DFT results

Nb₂Sn in I4/mmm, No. 139 by r2SCAN+SOC -> formation enthalpy -0.20 eV per atom
ordered Cd₀.₈Hg₀.₂S₀.₆Se₀.₄ (010) surface in R3m, No. 160, slab thickness = 8.4 Å by vdW-DF2 (remark: doubtful: it includes the strain energy of another functional's geometry) -> surface energy γ 0.41 J/m2
Fe3Ni2Pt4 in Imm2 by EAM (force field) -> polycrystalline shear wave velocity 1.816 km/s, θD from the mean sound velocity 263.1 K
InGa₃Al₂P₆ (100) surface in C2, No. 5, slab thickness = 5.9 Å by BEEF-vdW (remark: doubtful: it includes the strain energy of another functional's geometry) -> surface energy γ 0.92 J/m2
D019 Ni₃In (0001) surface, slab thickness = 4.2 Å by r2SCAN+SOC -> net magnetization 0.36 μ_B/atom
PdF3 in P321 by LDA -> N(E) within ~0.4 eV of EF 0.562 states/eV per atom
Ba₃Hf₃AsP₅ in Cm, No. 8 by r²SCAN -> volume 24.9 A^3/atom
2H-TaS₂ in P6₃/mmc, No. 194, C-on-S substitution (C_S), 1/16 substitution by optB86b-vdW -> N(E) within ~0.4 eV of EF 0.470 states/eV per atom
CdPbAsSb in Cc, No. 9 by PBEsol -> volume 32.5 A^3/atom
MoRhP (010) surface in Pnma, No. 62, slab thickness = 3.9 Å by PBEsol -> calculated band gap 0.00 eV
TiTa₄Mo₅ (110) surface in P4/mmm, No. 123, slab thickness = 9.0 Å by HSE03 (remark: doubtful: it includes the strain energy of another functional's geometry) -> surface energy γ 2.76 J/m2
Be₂Hf in Cmmm, No. 65 by r²SCAN -> volume 13.1 A^3/atom
CoNi2AgAl4 in P4/mmm, neutral Al-on-Co antisite, 32-atom cell by r²SCAN -> average nearest-neighbor outward relaxation at the defect site 0.102 Å, max. displacement of host atoms 0.106 Å
SrCaCr2O8 in I-4m2, neutral Cr vacancy (site 2 of 2), 36-atom cell by r²SCAN -> total spin magnetic moment of the cell 6 μB, maximum atom-resolved spin moment 1.412 μB
SrSnS₃ in R-3, No. 148 by PBEsol -> conduction-band effective mass 0.28 m_0
Pd₃PtS₈ in C2/m, No. 12 by r²SCAN -> average distance between Pt and its 6 nearest neighbours 2.501 Å, average distance between Pd and its 6 nearest neighbours 2.521 Å
FeCo₄Pd₃ in Pm, No. 6 by r²SCAN -> volume 12.8 A^3/atom
Ru₂Rh₃Pt₄ (001) surface in C2/m, No. 12, slab thickness = 11.6 Å by PBEsol -> N(E) within ~0.2 eV of EF 1.249 states/eV per atom
FeC6N6H8O2 in C2/m, Si substituting for N (next to 2 C), 1 in 12 by MGGAC -> total spin magnetic moment of the cell 9 μB, maximum atom-resolved spin moment 3.811 μB
Sr₂Ti₂As₂OF₂ (100) surface in I4/mmm, No. 139, slab thickness = 4.0 Å by HSE06 (remark: doubtful: this k-mesh is coarse for a metal) -> electron affinity 2.83 eV
Pb₃Cd₃S₅Se in P1, No. 1, neutral Pb-on-S antisite defect (Pb_S) (site 3 of 5), 24-atom supercell, referenced to the pure elements by LDA (remark: doubtful: it includes the strain energy of another functional's geometry) -> formation enthalpy 2.78 eV
CaAg₆Ga₄ in P-6m2, No. 187, Pt-on-Ag substitution (Pt_Ag) (10-fold site), 1/18 substitution by r²SCAN -> N(E) within ~0.4 eV of EF 0.348 states/eV per atom
CoPdNi in P3m1, No. 156, Au-on-Pd substitution (Au_Pd) (site 1 of 4), 25% Au substitution by PBEsol (remark: doubtful) -> total spin magnetic moment of the cell 10.49 μB
SrCaInN (001) surface in Cmcm, No. 63, slab thickness = 9.9 Å by LDA (remark: doubtful: it includes the strain energy of another functional's geometry) -> surface energy γ 0.86 J/m2
Cs₂AgCoI₆ in P-3m1, No. 164 by SevenNet-l3i5+D3(BJ) (machine-learned potential) -> K0 13 GPa
Mn₂FeAs in F-43m, No. 216 by WC -> net magnetization 0.75 μ_B/atom
CoPd₂Ni₅ (001) surface in Immm, No. 71, slab thickness = 15.0 Å by r²SCAN -> calculated band gap 0.00 eV
Y₃Ag₂In (101) surface in P4/mmm, No. 123, slab thickness = 13.7 Å by TM -> work function 3.46 eV
ordered Mg₀.₅Cd₀.₅I₂ in R-3m, No. 166, Al-on-Cd substitution (Al_Cd), 1/4 substitution by N12 (remark: doubtful: the moment doesn't fit the electron count, so bands are partly filled on this k-mesh) -> total spin magnetic moment of the cell 0.556 μB, maximum atom-resolved spin moment 0.114 μB
TiCoGe2 in P4/nmm, (100) surface, 3.7 Å film by PET-OMat-S (machine-learned potential) -> surface energy γ 1.24 J/m2
TaNi7 in P-6m2, neutral Ni vacancy (site 3 of 3), 24-atom cell, Ta-rich by HSE06 (remark: doubtful: it includes the strain energy of another functional's geometry) -> formation enthalpy 1.51 eV
GdCoC2 in Cc by PBEsol -> N(E) within ~0.4 eV of EF 0.349 states/eV per atom, spin polarisation near the Fermi level 4.59 %, maximum atom-resolved spin moment 6.900 μB